{"formula": "Ru", "sg": "#194", "case": "Ga substituting for Ru at the (10-11) coherent twin boundary", "xc": "PBEsol on r2SCAN geometries", "remark": "not checked against measurements", "segregation energy (on the tighter site in the fault plane, negative if bound) [eV]": -0.497}